CsVBr3 (space group P63/mmc), element: V by r2SCAN+U+V → average linear-response Hubbard U (r2SCAN) 4.48 eV, mean linear-response V (metal–ligand, r2SCAN) -0.03 eV